We ran PBEsol+DMFT on IrCoPbO6 [P312] and found that its maximum long-time d-shell magnetic moment in the paramagnetic phase is 0.070 μB, its largest instantaneous d-shell magnetic moment is 1.221 μB and its ratio of the quasiparticle effective mass to the band mass is 1.033.